Calculated properties

Ba1 Co1 P2 Rh1 (space group I-4m2, tetragonal); AM05; density of states within about 0.4 eV of the Fermi level 0.749 states/eV per atom
Ba2 Ca1 In2 Sb4 (space group C2/m, monoclinic); DFT (PBEsol); density of states within about 0.4 eV of the Fermi level 0.287 states/eV per atom